Relaxed structures from a DFT study of these cases:
- a 2-atom Sb cluster on bare Si(100), with buckled dimers (p(2×2))
- a single Sb adatom on bare Si(100), with buckled dimers (p(2×2))
- a 3-atom Sb cluster on bare Si(100), with buckled dimers (p(2×2))
- a 4-atom Sb cluster on bare Si(100), with buckled dimers (p(2×2))
- a 5-atom Sb cluster on bare Si(100), with buckled dimers (p(2×2))
- a 6-atom Sb cluster on bare Si(100), with buckled dimers (p(2×2))

They can include metastable forms and reference structures, such as a clean host or a free molecule. Learned potentials proposed many of the starting structures, and made any amorphous part.

A slab (H16Sb3Si56, net moment 1 μB), relaxed in PBEsol with the first 32 atoms held:
75
Lattice="10.8715 0 0 0 10.8715 0 0 0 27.7" pbc="T T F"
H 0.814 0.798 2.007
H 6.227 0.815 2
H 1.92 1.904 2.007
H 7.338 1.927 2
H 3.515 3.532 2.007
H 8.969 3.509 2
H 4.622 4.638 2.007
H 10.08 4.621 2
H 6.25 6.233 2.007
H 0.791 6.251 2
H 7.356 7.34 2.007
H 1.903 7.362 2
H 3.533 8.945 2
H 8.951 8.968 2.007
H 4.644 10.056 2
H 10.057 10.074 2.007
Si 0 0 2.928
Si 5.436 0 2.928
Si 2.718 2.718 2.928
Si 8.154 2.718 2.928
Si 0 5.436 2.928
Si 5.436 5.436 2.928
Si 2.718 8.154 2.928
Si 8.154 8.154 2.928
Si 4.077 1.359 4.287
Si 9.513 1.359 4.287
Si 1.359 4.077 4.287
Si 6.795 4.077 4.287
Si 4.077 6.795 4.287
Si 9.513 6.795 4.287
Si 1.359 9.513 4.287
Si 6.795 9.513 4.287
Si 8.129 0.052 5.628
Si 8.178 5.384 5.628
Si 0.072 8.104 5.624
Si 5.364 8.204 5.624
Si 5.468 2.713 5.656
Si 10.839 2.723 5.656
Si 2.738 5.438 5.654
Si 2.698 10.869 5.654
Si 6.724 6.754 6.814
Si 9.583 9.554 6.814
Si 1.312 1.342 6.99
Si 4.124 4.094 6.99
Si 6.814 1.396 7.093
Si 9.493 4.041 7.093
Si 1.411 6.774 7.082
Si 4.025 9.534 7.081
Si 8.154 8.154 7.912
Si 2.718 2.718 8.258
Si 5.495 5.478 8.346
Si 10.812 10.83 8.346
Si 5.404 0.039 8.416
Si 0.032 5.397 8.416
Si 2.718 8.154 8.533
Si 8.154 2.718 8.582
Si 9.386 6.892 9.387
Si 6.922 9.416 9.387
Si 4.083 1.496 9.765
Si 1.353 3.94 9.765
Si 9.574 1.274 9.878
Si 6.733 4.162 9.878
Si 4.229 6.85 9.853
Si 1.207 9.458 9.853
Si 1.993 0.702 10.476
Si 3.443 4.735 10.476
Si 7.797 6.062 10.895
Si 6.154 7.805 10.903
Si 10.154 8.503 10.903
Si 8.51 10.246 10.895
Si 0.439 2.261 11.181
Si 4.997 3.176 11.181
Sb 9.671 6.617 12.716
Sb 6.636 9.691 12.716
Sb 8.153 8.153 14.504

A slab (H16Sb3Si56, net moment 1 μB), relaxed in rev-vdW-DF2 with the first 32 atoms held:
75
Lattice="10.8715 0 0 0 10.8715 0 0 0 27.7" pbc="T T F"
H 0.814 0.798 2.007
H 6.227 0.815 2
H 1.92 1.904 2.007
H 7.338 1.927 2
H 3.515 3.532 2.007
H 8.969 3.509 2
H 4.622 4.638 2.007
H 10.08 4.621 2
H 6.25 6.233 2.007
H 0.791 6.251 2
H 7.356 7.34 2.007
H 1.903 7.362 2
H 3.533 8.945 2
H 8.951 8.968 2.007
H 4.644 10.056 2
H 10.057 10.074 2.007
Si 0 0 2.928
Si 5.436 0 2.928
Si 2.718 2.718 2.928
Si 8.154 2.718 2.928
Si 0 5.436 2.928
Si 5.436 5.436 2.928
Si 2.718 8.154 2.928
Si 8.154 8.154 2.928
Si 4.077 1.359 4.287
Si 9.513 1.359 4.287
Si 1.359 4.077 4.287
Si 6.795 4.077 4.287
Si 4.077 6.795 4.287
Si 9.513 6.795 4.287
Si 1.359 9.513 4.287
Si 6.795 9.513 4.287
Si 8.132 0.051 5.642
Si 8.176 5.386 5.642
Si 0.068 8.109 5.638
Si 5.368 8.198 5.638
Si 5.467 2.714 5.669
Si 10.841 2.722 5.669
Si 2.736 5.44 5.668
Si 2.7 10.868 5.668
Si 6.73 6.757 6.846
Si 9.578 9.551 6.846
Si 1.318 1.345 7.013
Si 4.118 4.092 7.013
Si 6.811 1.394 7.116
Si 9.496 4.042 7.116
Si 1.407 6.774 7.106
Si 4.029 9.533 7.106
Si 8.154 8.154 7.965
Si 2.718 2.718 8.302
Si 5.496 5.472 8.378
Si 10.812 10.836 8.378
Si 5.406 0.037 8.458
Si 0.03 5.399 8.458
Si 8.154 2.718 8.614
Si 2.718 8.154 8.57
Si 9.389 6.896 9.449
Si 6.918 9.411 9.449
Si 4.082 1.492 9.825
Si 1.355 3.944 9.825
Si 9.574 1.278 9.926
Si 6.734 4.159 9.926
Si 4.223 6.841 9.903
Si 1.213 9.467 9.903
Si 2.005 0.696 10.595
Si 3.432 4.74 10.595
Si 7.806 6.055 10.965
Si 6.142 7.806 10.978
Si 10.166 8.502 10.978
Si 8.502 10.253 10.965
Si 0.423 2.273 11.27
Si 5.013 3.163 11.27
Sb 9.705 6.598 12.81
Sb 6.603 9.71 12.81
Sb 8.153 8.153 14.601

A slab (H16Sb4Si56), relaxed in r2SCAN+rVV10 with the first 32 atoms held:
76
Lattice="10.8715 0 0 0 10.8715 0 0 0 27.7" pbc="T T F"
H 0.814 0.798 2.007
H 6.227 0.815 2
H 1.92 1.904 2.007
H 7.338 1.927 2
H 3.515 3.532 2.007
H 8.969 3.509 2
H 4.622 4.638 2.007
H 10.08 4.621 2
H 6.25 6.233 2.007
H 0.791 6.251 2
H 7.356 7.34 2.007
H 1.903 7.362 2
H 3.533 8.945 2
H 8.951 8.968 2.007
H 4.644 10.056 2
H 10.057 10.074 2.007
Si 0 0 2.928
Si 5.436 0 2.928
Si 2.718 2.718 2.928
Si 8.154 2.718 2.928
Si 0 5.436 2.928
Si 5.436 5.436 2.928
Si 2.718 8.154 2.928
Si 8.154 8.154 2.928
Si 4.077 1.359 4.287
Si 9.513 1.359 4.287
Si 1.359 4.077 4.287
Si 6.795 4.077 4.287
Si 4.077 6.795 4.287
Si 9.513 6.795 4.287
Si 1.359 9.513 4.287
Si 6.795 9.513 4.287
Si 5.473 2.681 5.649
Si 10.832 2.752 5.632
Si 2.71 5.439 5.647
Si 8.157 5.43 5.643
Si 0.026 8.14 5.645
Si 5.417 8.176 5.646
Si 2.751 10.843 5.633
Si 8.127 0.022 5.651
Si 1.356 1.364 6.866
Si 4.098 4.053 6.93
Si 6.79 6.805 6.948
Si 9.513 9.523 6.927
Si 6.793 1.346 7.117
Si 9.472 4.079 7.067
Si 1.372 6.795 7.062
Si 4.101 9.523 7.084
Si 10.869 0.047 8.204
Si 2.718 2.676 8.205
Si 5.415 5.445 8.278
Si 8.139 8.193 8.274
Si 10.843 5.443 8.421
Si 8.135 2.732 8.52
Si 2.759 8.136 8.453
Si 5.458 10.846 8.547
Si 1.412 4.024 9.602
Si 1.302 9.572 9.604
Si 9.622 1.342 9.742
Si 3.952 1.374 9.746
Si 9.446 6.842 9.736
Si 6.654 4.098 9.826
Si 4.222 6.804 9.78
Si 6.865 9.397 9.851
Si 7.365 6.186 10.556
Si 3.153 4.985 10.8
Si 10.392 8.688 10.805
Si 2.113 0.456 10.886
Si 0.583 2.274 10.881
Si 4.734 3.237 10.916
Si 8.761 10.385 10.912
Si 5.828 7.773 11.247
Sb 3.592 4.018 13.179
Sb 9.944 9.625 13.178
Sb 0.976 2.754 13.425
Sb 1.709 10.855 13.431

A slab (H16Sb4Si56), relaxed in r2SCAN+rVV10 with the first 32 atoms held:
76
Lattice="10.8715 0 0 0 10.8715 0 0 0 27.7" pbc="T T F"
H 0.814 0.798 2.007
H 6.227 0.815 2
H 1.92 1.904 2.007
H 7.338 1.927 2
H 3.515 3.532 2.007
H 8.969 3.509 2
H 4.622 4.638 2.007
H 10.08 4.621 2
H 6.25 6.233 2.007
H 0.791 6.251 2
H 7.356 7.34 2.007
H 1.903 7.362 2
H 3.533 8.945 2
H 8.951 8.968 2.007
H 4.644 10.056 2
H 10.057 10.074 2.007
Si 0 0 2.928
Si 5.436 0 2.928
Si 2.718 2.718 2.928
Si 8.154 2.718 2.928
Si 0 5.436 2.928
Si 5.436 5.436 2.928
Si 2.718 8.154 2.928
Si 8.154 8.154 2.928
Si 4.077 1.359 4.287
Si 9.513 1.359 4.287
Si 1.359 4.077 4.287
Si 6.795 4.077 4.287
Si 4.077 6.795 4.287
Si 9.513 6.795 4.287
Si 1.359 9.513 4.287
Si 6.795 9.513 4.287
Si 8.133 0.034 5.636
Si 8.177 5.389 5.634
Si 0.063 8.111 5.631
Si 5.387 8.195 5.631
Si 5.467 2.708 5.655
Si 10.835 2.74 5.652
Si 2.719 5.445 5.651
Si 2.704 10.868 5.656
Si 6.758 6.77 6.848
Si 9.561 9.525 6.85
Si 1.315 1.363 6.966
Si 4.101 4.089 6.965
Si 6.812 1.38 7.093
Si 9.498 4.056 7.108
Si 1.394 6.774 7.097
Si 4.046 9.531 7.081
Si 8.194 8.113 8.033
Si 10.8 0.002 8.302
Si 2.717 2.717 8.266
Si 5.463 5.474 8.299
Si 5.417 0.025 8.444
Si 0.026 5.405 8.472
Si 2.729 8.157 8.519
Si 8.148 2.713 8.566
Si 6.924 9.401 9.449
Si 9.423 6.872 9.578
Si 4.082 1.494 9.788
Si 1.363 3.934 9.794
Si 6.69 4.152 9.803
Si 1.234 9.528 9.77
Si 9.569 1.283 9.88
Si 4.214 6.828 9.851
Si 2.005 0.721 10.532
Si 3.429 4.733 10.551
Si 7.728 5.97 10.917
Si 6.137 7.768 10.936
Si 10.269 8.591 10.929
Si 8.534 10.248 10.926
Si 0.42 2.269 11.212
Si 5.016 3.174 11.19
Sb 6.777 9.544 12.819
Sb 8.817 5.461 13.218
Sb 10.836 7.496 13.21
Sb 8.364 7.943 14.567

A slab (H16Sb4Si56), relaxed in PBEsol with the first 32 atoms held:
76
Lattice="10.8715 0 0 0 10.8715 0 0 0 27.7" pbc="T T F"
H 0.814 0.798 2.007
H 6.227 0.815 2
H 1.92 1.904 2.007
H 7.338 1.927 2
H 3.515 3.532 2.007
H 8.969 3.509 2
H 4.622 4.638 2.007
H 10.08 4.621 2
H 6.25 6.233 2.007
H 0.791 6.251 2
H 7.356 7.34 2.007
H 1.903 7.362 2
H 3.533 8.945 2
H 8.951 8.968 2.007
H 4.644 10.056 2
H 10.057 10.074 2.007
Si 0 0 2.928
Si 5.436 0 2.928
Si 2.718 2.718 2.928
Si 8.154 2.718 2.928
Si 0 5.436 2.928
Si 5.436 5.436 2.928
Si 2.718 8.154 2.928
Si 8.154 8.154 2.928
Si 4.077 1.359 4.287
Si 9.513 1.359 4.287
Si 1.359 4.077 4.287
Si 6.795 4.077 4.287
Si 4.077 6.795 4.287
Si 9.513 6.795 4.287
Si 1.359 9.513 4.287
Si 6.795 9.513 4.287
Si 8.127 0.023 5.646
Si 5.475 2.679 5.646
Si 10.831 2.754 5.628
Si 2.712 5.437 5.643
Si 8.155 5.432 5.638
Si 0.026 8.141 5.642
Si 5.418 8.175 5.643
Si 2.752 10.841 5.629
Si 1.358 1.364 6.858
Si 4.098 4.051 6.926
Si 6.791 6.806 6.949
Si 9.514 9.527 6.922
Si 6.793 1.343 7.11
Si 9.469 4.08 7.056
Si 1.376 6.795 7.051
Si 4.102 9.524 7.074
Si 10.868 0.053 8.2
Si 2.716 2.676 8.201
Si 5.414 5.443 8.276
Si 8.142 8.198 8.27
Si 10.841 5.447 8.399
Si 2.763 8.132 8.438
Si 8.134 2.734 8.503
Si 5.46 10.841 8.534
Si 1.407 4.03 9.585
Si 1.306 9.569 9.584
Si 3.95 1.365 9.728
Si 9.62 1.351 9.728
Si 9.449 6.839 9.718
Si 6.655 4.089 9.812
Si 4.235 6.819 9.768
Si 6.851 9.386 9.839
Si 7.347 6.199 10.489
Si 3.157 4.992 10.768
Si 10.386 8.696 10.775
Si 2.108 0.456 10.87
Si 0.585 2.277 10.868
Si 4.725 3.238 10.882
Si 8.752 10.384 10.876
Si 5.827 7.774 11.257
Sb 3.593 4.012 13.146
Sb 9.938 9.648 13.145
Sb 0.99 2.758 13.407
Sb 1.693 10.859 13.409

A slab (H16Sb4Si56), relaxed in rev-vdW-DF2 with the first 32 atoms held:
76
Lattice="10.8715 0 0 0 10.8715 0 0 0 27.7" pbc="T T F"
H 0.814 0.798 2.007
H 6.227 0.815 2
H 1.92 1.904 2.007
H 7.338 1.927 2
H 3.515 3.532 2.007
H 8.969 3.509 2
H 4.622 4.638 2.007
H 10.08 4.621 2
H 6.25 6.233 2.007
H 0.791 6.251 2
H 7.356 7.34 2.007
H 1.903 7.362 2
H 3.533 8.945 2
H 8.951 8.968 2.007
H 4.644 10.056 2
H 10.057 10.074 2.007
Si 0 0 2.928
Si 5.436 0 2.928
Si 2.718 2.718 2.928
Si 8.154 2.718 2.928
Si 0 5.436 2.928
Si 5.436 5.436 2.928
Si 2.718 8.154 2.928
Si 8.154 8.154 2.928
Si 4.077 1.359 4.287
Si 9.513 1.359 4.287
Si 1.359 4.077 4.287
Si 6.795 4.077 4.287
Si 4.077 6.795 4.287
Si 9.513 6.795 4.287
Si 1.359 9.513 4.287
Si 6.795 9.513 4.287
Si 10.833 2.752 5.643
Si 2.75 10.844 5.643
Si 8.128 0.022 5.66
Si 5.472 2.682 5.66
Si 2.71 5.439 5.656
Si 8.156 5.43 5.652
Si 0.024 8.142 5.656
Si 5.418 8.175 5.657
Si 1.357 1.362 6.888
Si 9.509 9.523 6.95
Si 4.099 4.057 6.953
Si 6.792 6.804 6.97
Si 6.793 1.345 7.132
Si 9.471 4.079 7.083
Si 1.373 6.796 7.076
Si 4.1 9.524 7.098
Si 10.867 0.048 8.236
Si 2.718 2.678 8.236
Si 5.416 5.448 8.312
Si 8.136 8.194 8.307
Si 10.842 5.446 8.442
Si 8.133 2.732 8.543
Si 2.759 8.136 8.475
Si 5.459 10.845 8.57
Si 1.408 4.028 9.638
Si 1.301 9.567 9.641
Si 9.617 1.344 9.781
Si 3.957 1.374 9.78
Si 4.229 6.82 9.818
Si 9.446 6.838 9.774
Si 6.657 4.096 9.866
Si 6.851 9.39 9.89
Si 7.362 6.188 10.612
Si 3.152 4.997 10.839
Si 2.119 0.451 10.931
Si 0.58 2.277 10.931
Si 10.396 8.681 10.859
Si 4.739 3.233 10.97
Si 8.748 10.385 10.955
Si 5.812 7.789 11.333
Sb 3.593 4.033 13.248
Sb 9.935 9.62 13.25
Sb 0.959 2.76 13.493
Sb 1.725 10.846 13.501

A slab (H16Sb4Si56), relaxed in PBEsol with the first 32 atoms held:
76
Lattice="10.8715 0 0 0 10.8715 0 0 0 27.7" pbc="T T F"
H 0.814 0.798 2.007
H 6.227 0.815 2
H 1.92 1.904 2.007
H 7.338 1.927 2
H 3.515 3.532 2.007
H 8.969 3.509 2
H 4.622 4.638 2.007
H 10.08 4.621 2
H 6.25 6.233 2.007
H 0.791 6.251 2
H 7.356 7.34 2.007
H 1.903 7.362 2
H 3.533 8.945 2
H 8.951 8.968 2.007
H 4.644 10.056 2
H 10.057 10.074 2.007
Si 0 0 2.928
Si 5.436 0 2.928
Si 2.718 2.718 2.928
Si 8.154 2.718 2.928
Si 0 5.436 2.928
Si 5.436 5.436 2.928
Si 2.718 8.154 2.928
Si 8.154 8.154 2.928
Si 4.077 1.359 4.287
Si 9.513 1.359 4.287
Si 1.359 4.077 4.287
Si 6.795 4.077 4.287
Si 4.077 6.795 4.287
Si 9.513 6.795 4.287
Si 1.359 9.513 4.287
Si 6.795 9.513 4.287
Si 8.132 0.035 5.632
Si 10.833 2.741 5.649
Si 2.72 5.444 5.648
Si 8.178 5.388 5.63
Si 0.067 8.107 5.628
Si 5.384 8.198 5.628
Si 5.469 2.708 5.653
Si 2.701 10.87 5.652
Si 6.755 6.767 6.839
Si 9.565 9.527 6.84
Si 1.31 1.361 6.965
Si 4.104 4.091 6.963
Si 6.815 1.381 7.085
Si 9.494 4.056 7.102
Si 1.397 6.772 7.09
Si 4.041 9.533 7.071
Si 8.198 8.109 8.018
Si 2.716 2.718 8.255
Si 5.465 5.477 8.299
Si 10.799 10.869 8.302
Si 5.412 0.03 8.425
Si 0.028 5.403 8.456
Si 2.731 8.156 8.506
Si 8.148 2.712 8.557
Si 6.922 9.407 9.421
Si 9.423 6.866 9.565
Si 4.09 1.503 9.768
Si 1.35 3.925 9.773
Si 6.683 4.139 9.794
Si 4.218 6.837 9.839
Si 1.234 9.517 9.761
Si 9.577 1.292 9.869
Si 1.99 0.738 10.463
Si 3.439 4.718 10.476
Si 7.724 5.963 10.899
Si 6.15 7.767 10.91
Si 10.259 8.591 10.915
Si 8.539 10.251 10.897
Si 0.419 2.276 11.215
Si 5.012 3.171 11.191
Sb 6.783 9.543 12.78
Sb 8.813 5.475 13.203
Sb 10.814 7.511 13.205
Sb 8.341 7.95 14.545

A slab (H16Sb4Si56), relaxed in rev-vdW-DF2 with the first 32 atoms held:
76
Lattice="10.8715 0 0 0 10.8715 0 0 0 27.7" pbc="T T F"
H 0.814 0.798 2.007
H 6.227 0.815 2
H 1.92 1.904 2.007
H 7.338 1.927 2
H 3.515 3.532 2.007
H 8.969 3.509 2
H 4.622 4.638 2.007
H 10.08 4.621 2
H 6.25 6.233 2.007
H 0.791 6.251 2
H 7.356 7.34 2.007
H 1.903 7.362 2
H 3.533 8.945 2
H 8.951 8.968 2.007
H 4.644 10.056 2
H 10.057 10.074 2.007
Si 0 0 2.928
Si 5.436 0 2.928
Si 2.718 2.718 2.928
Si 8.154 2.718 2.928
Si 0 5.436 2.928
Si 5.436 5.436 2.928
Si 2.718 8.154 2.928
Si 8.154 8.154 2.928
Si 4.077 1.359 4.287
Si 9.513 1.359 4.287
Si 1.359 4.077 4.287
Si 6.795 4.077 4.287
Si 4.077 6.795 4.287
Si 9.513 6.795 4.287
Si 1.359 9.513 4.287
Si 6.795 9.513 4.287
Si 8.133 0.034 5.646
Si 8.176 5.39 5.644
Si 0.063 8.111 5.642
Si 5.387 8.195 5.642
Si 5.467 2.709 5.667
Si 10.835 2.74 5.663
Si 2.719 5.444 5.661
Si 2.703 10.869 5.666
Si 6.756 6.769 6.869
Si 9.562 9.526 6.871
Si 1.316 1.363 6.989
Si 4.099 4.09 6.987
Si 6.812 1.38 7.11
Si 9.497 4.057 7.124
Si 1.394 6.773 7.113
Si 4.045 9.533 7.097
Si 8.194 8.112 8.063
Si 10.799 0.005 8.334
Si 2.718 2.717 8.298
Si 5.462 5.473 8.332
Si 5.415 0.026 8.469
Si 0.028 5.404 8.496
Si 2.729 8.157 8.542
Si 8.147 2.714 8.591
Si 6.923 9.405 9.485
Si 9.423 6.868 9.615
Si 4.09 1.497 9.828
Si 1.355 3.931 9.833
Si 6.683 4.142 9.842
Si 1.238 9.527 9.807
Si 9.575 1.295 9.917
Si 4.21 6.832 9.89
Si 2.004 0.728 10.578
Si 3.43 4.726 10.596
Si 7.729 5.96 10.964
Si 6.137 7.772 10.985
Si 10.269 8.589 10.974
Si 8.532 10.259 10.973
Si 0.406 2.287 11.3
Si 5.032 3.158 11.278
Sb 6.77 9.556 12.891
Sb 8.828 5.437 13.277
Sb 10.863 7.493 13.268
Sb 8.372 7.937 14.647

A slab (H16Sb5Si56, net moment 1 μB), relaxed in r2SCAN+rVV10 with the first 32 atoms held:
77
Lattice="10.8715 0 0 0 10.8715 0 0 0 27.7" pbc="T T F"
H 0.814 0.798 2.007
H 6.227 0.815 2
H 1.92 1.904 2.007
H 7.338 1.927 2
H 3.515 3.532 2.007
H 8.969 3.509 2
H 4.622 4.638 2.007
H 10.08 4.621 2
H 6.25 6.233 2.007
H 0.791 6.251 2
H 7.356 7.34 2.007
H 1.903 7.362 2
H 3.533 8.945 2
H 8.951 8.968 2.007
H 4.644 10.056 2
H 10.057 10.074 2.007
Si 0 0 2.928
Si 5.436 0 2.928
Si 2.718 2.718 2.928
Si 8.154 2.718 2.928
Si 0 5.436 2.928
Si 5.436 5.436 2.928
Si 2.718 8.154 2.928
Si 8.154 8.154 2.928
Si 4.077 1.359 4.287
Si 9.513 1.359 4.287
Si 1.359 4.077 4.287
Si 6.795 4.077 4.287
Si 4.077 6.795 4.287
Si 9.513 6.795 4.287
Si 1.359 9.513 4.287
Si 6.795 9.513 4.287
Si 5.461 2.685 5.638
Si 2.669 5.45 5.642
Si 8.193 5.41 5.64
Si 0.013 8.125 5.647
Si 5.415 8.2 5.629
Si 2.734 0 5.652
Si 8.133 0 5.65
Si -0.001 2.746 5.652
Si 4.04 4.043 6.891
Si 6.823 6.829 6.874
Si 9.5 9.484 6.947
Si 1.383 1.391 6.967
Si 6.806 1.353 7.077
Si 9.541 4.08 7.09
Si 1.312 6.765 7.092
Si 4.083 9.535 7.071
Si 5.403 5.473 8.07
Si 10.845 0.024 8.217
Si 8.169 8.099 8.305
Si 2.76 2.722 8.35
Si 2.688 8.159 8.398
Si 5.452 0.014 8.495
Si 8.184 2.713 8.453
Si 10.844 5.416 8.58
Si 6.689 4.203 9.498
Si 4.127 6.728 9.57
Si 1.265 9.574 9.622
Si 6.88 9.449 9.725
Si 9.599 1.296 9.772
Si 4.077 1.413 9.849
Si 1.451 4.013 9.847
Si 9.376 6.802 9.903
Si 5.815 7.696 10.848
Si 5.041 3.335 10.899
Si 3.321 4.996 10.927
Si 8.694 10.334 10.932
Si 2.27 0.348 10.956
Si 0.592 2.117 10.957
Si 7.394 5.88 10.994
Si 10.433 8.646 10.961
Sb 6.378 4.322 13.012
Sb 0.775 7.996 13.147
Sb 4.978 8.222 13.24
Sb 2.686 10.066 13.292
Sb 3.8 5.633 13.441

A slab (H16Sb5Si56, net moment 1 μB), relaxed in r2SCAN+rVV10 with the first 32 atoms held:
77
Lattice="10.8715 0 0 0 10.8715 0 0 0 27.7" pbc="T T F"
H 0.814 0.798 2.007
H 6.227 0.815 2
H 1.92 1.904 2.007
H 7.338 1.927 2
H 3.515 3.532 2.007
H 8.969 3.509 2
H 4.622 4.638 2.007
H 10.08 4.621 2
H 6.25 6.233 2.007
H 0.791 6.251 2
H 7.356 7.34 2.007
H 1.903 7.362 2
H 3.533 8.945 2
H 8.951 8.968 2.007
H 4.644 10.056 2
H 10.057 10.074 2.007
Si 0 0 2.928
Si 5.436 0 2.928
Si 2.718 2.718 2.928
Si 8.154 2.718 2.928
Si 0 5.436 2.928
Si 5.436 5.436 2.928
Si 2.718 8.154 2.928
Si 8.154 8.154 2.928
Si 4.077 1.359 4.287
Si 9.513 1.359 4.287
Si 1.359 4.077 4.287
Si 6.795 4.077 4.287
Si 4.077 6.795 4.287
Si 9.513 6.795 4.287
Si 1.359 9.513 4.287
Si 6.795 9.513 4.287
Si 8.149 0.005 5.65
Si 5.475 2.675 5.637
Si 10.847 2.751 5.644
Si 8.159 5.426 5.642
Si 2.692 5.458 5.633
Si 5.402 8.189 5.646
Si 2.739 10.85 5.644
Si 0.019 8.14 5.651
Si 1.363 1.364 6.914
Si 4.083 4.065 6.876
Si 6.781 6.813 6.922
Si 9.524 9.517 6.968
Si 6.808 1.323 7.083
Si 9.496 4.087 7.071
Si 1.361 6.802 7.071
Si 4.072 9.523 7.1
Si 2.755 2.706 8.205
Si 5.415 5.426 8.196
Si 0.043 0.01 8.285
Si 8.159 8.13 8.284
Si 8.161 2.693 8.462
Si 10.842 5.466 8.454
Si 2.699 8.169 8.489
Si 5.452 10.859 8.521
Si 1.399 3.999 9.602
Si 6.706 4.116 9.647
Si 4.03 1.441 9.742
Si 4.107 6.694 9.685
Si 9.611 1.34 9.791
Si 9.505 6.923 9.786
Si 6.828 9.387 9.826
Si 1.268 9.552 9.794
Si 8.922 10.112 10.552
Si 3.143 4.905 10.831
Si 7.673 5.874 10.822
Si 2.236 0.508 10.937
Si 0.604 2.245 10.932
Si 4.909 3.307 10.907
Si 5.939 7.476 10.911
Si 10.501 8.552 11.202
Sb 6.68 6.339 13.187
Sb 2.662 5.065 13.385
Sb 2.788 0.691 13.472
Sb 0.866 2.772 13.503
Sb 5.247 3.797 13.475

A slab (H16Sb5Si56, net moment 1 μB), relaxed in r2SCAN+rVV10 with the first 32 atoms held:
77
Lattice="10.8715 0 0 0 10.8715 0 0 0 27.7" pbc="T T F"
H 0.814 0.798 2.007
H 6.227 0.815 2
H 1.92 1.904 2.007
H 7.338 1.927 2
H 3.515 3.532 2.007
H 8.969 3.509 2
H 4.622 4.638 2.007
H 10.08 4.621 2
H 6.25 6.233 2.007
H 0.791 6.251 2
H 7.356 7.34 2.007
H 1.903 7.362 2
H 3.533 8.945 2
H 8.951 8.968 2.007
H 4.644 10.056 2
H 10.057 10.074 2.007
Si 0 0 2.928
Si 5.436 0 2.928
Si 2.718 2.718 2.928
Si 8.154 2.718 2.928
Si 0 5.436 2.928
Si 5.436 5.436 2.928
Si 2.718 8.154 2.928
Si 8.154 8.154 2.928
Si 4.077 1.359 4.287
Si 9.513 1.359 4.287
Si 1.359 4.077 4.287
Si 6.795 4.077 4.287
Si 4.077 6.795 4.287
Si 9.513 6.795 4.287
Si 1.359 9.513 4.287
Si 6.795 9.513 4.287
Si 5.467 2.689 5.63
Si 10.85 2.75 5.642
Si 8.191 5.412 5.645
Si 2.674 5.469 5.639
Si 5.404 8.185 5.631
Si 0.017 8.128 5.654
Si 2.728 10.864 5.65
Si 8.151 10.867 5.653
Si 1.344 1.378 6.936
Si 4.063 4.074 6.871
Si 6.807 6.816 6.883
Si 9.517 9.486 6.974
Si 6.822 1.355 7.057
Si 9.549 4.094 7.102
Si 1.328 6.788 7.108
Si 4.056 9.502 7.073
Si 5.438 5.444 8.132
Si 2.718 2.75 8.229
Si 8.164 8.082 8.3
Si 0.023 10.86 8.284
Si 5.444 10.868 8.422
Si 8.189 2.712 8.454
Si 2.675 8.164 8.488
Si 10.857 5.455 8.586
Si 4.022 1.414 9.639
Si 6.723 4.157 9.59
Si 4.141 6.706 9.623
Si 6.83 9.457 9.722
Si 9.618 1.336 9.787
Si 1.503 4.047 9.788
Si 1.22 9.527 9.808
Si 9.414 6.869 9.913
Si 8.893 10.136 10.551
Si 5.016 3.155 10.793
Si 5.906 7.628 10.816
Si 2.261 0.489 10.864
Si 0.632 2.193 10.908
Si 3.39 4.907 10.927
Si 7.487 5.877 11.009
Si 10.442 8.563 11.232
Sb 6 2.47 13.055
Sb 1.501 1.33 13.223
Sb 3.691 5.729 13.355
Sb 6.604 5.247 13.48
Sb 3.55 3.04 14.431

A slab (H16Sb5Si56, net moment 1 μB), relaxed in r2SCAN+rVV10 with the first 32 atoms held:
77
Lattice="10.8715 0 0 0 10.8715 0 0 0 27.7" pbc="T T F"
H 0.814 0.798 2.007
H 6.227 0.815 2
H 1.92 1.904 2.007
H 7.338 1.927 2
H 3.515 3.532 2.007
H 8.969 3.509 2
H 4.622 4.638 2.007
H 10.08 4.621 2
H 6.25 6.233 2.007
H 0.791 6.251 2
H 7.356 7.34 2.007
H 1.903 7.362 2
H 3.533 8.945 2
H 8.951 8.968 2.007
H 4.644 10.056 2
H 10.057 10.074 2.007
Si 0 0 2.928
Si 5.436 0 2.928
Si 2.718 2.718 2.928
Si 8.154 2.718 2.928
Si 0 5.436 2.928
Si 5.436 5.436 2.928
Si 2.718 8.154 2.928
Si 8.154 8.154 2.928
Si 4.077 1.359 4.287
Si 9.513 1.359 4.287
Si 1.359 4.077 4.287
Si 6.795 4.077 4.287
Si 4.077 6.795 4.287
Si 9.513 6.795 4.287
Si 1.359 9.513 4.287
Si 6.795 9.513 4.287
Si 5.474 2.668 5.638
Si 10.853 2.746 5.647
Si 8.171 5.424 5.633
Si 2.694 5.462 5.631
Si 5.395 8.204 5.643
Si 2.735 10.862 5.644
Si 8.142 0 5.653
Si 0.009 8.137 5.655
Si 1.366 1.368 6.931
Si 4.08 4.061 6.869
Si 6.797 6.829 6.886
Si 9.504 9.504 6.976
Si 6.798 1.311 7.093
Si 9.501 4.084 7.069
Si 1.367 6.809 7.07
Si 4.068 9.547 7.104
Si 5.444 5.438 8.132
Si 2.754 2.72 8.228
Si 8.122 8.13 8.31
Si 0.029 10.868 8.274
Si 10.857 5.459 8.448
Si 8.153 2.69 8.451
Si 2.699 8.194 8.482
Si 5.442 10.858 8.563
Si 1.418 4.023 9.641
Si 6.712 4.142 9.613
Si 4.15 6.71 9.598
Si 9.58 1.3 9.76
Si 4.045 1.495 9.783
Si 9.514 6.906 9.765
Si 1.249 9.565 9.805
Si 6.77 9.341 9.897
Si 8.879 10.087 10.55
Si 3.161 4.999 10.806
Si 7.708 5.861 10.806
Si 2.216 0.562 10.892
Si 0.554 2.234 10.87
Si 4.919 3.378 10.918
Si 5.906 7.387 11.019
Si 10.477 8.552 11.179
Sb 2.494 5.964 13.087
Sb 1.372 1.456 13.217
Sb 5.76 3.656 13.343
Sb 5.279 6.558 13.501
Sb 3.078 3.498 14.436
